First-principles data

Q: What does DFT (r2SCAN) give for Ca2Lu3N4 (C2/m)?
A: The volume is 15.9 A^3/atom.

Q: What does DFT (r2SCAN) give for ScTi3Mo2C6 (R-3m)?
A: The volume is 10.4 A^3/atom.

Task: estimate the DFT (r2SCAN) result for Ag2CdGeTe4 (I-4m2).
Answer: volume 25.9 A^3/atom

Q: What does DFT (r2SCAN) give for In3Se4 (R-3m)?
A: The volume is 26.1 A^3/atom.